Calculated properties

When AlCuY (No. 189) is calculated with DFT-r2SCAN, the square root of the mean-square Fermi velocity is 0.42 ×10⁶ m/s, the electron–phonon coupling-weighted log-average phonon energy ħω_log is 16 meV, the ħω̄_2 is 20 meV, the electron-phonon coupling constant λ times mean square phonon energy is 170 meV², the λ-weighted median phonon energy is 16 meV and the high-energy cut-off of the phonon spectrum is 38 meV.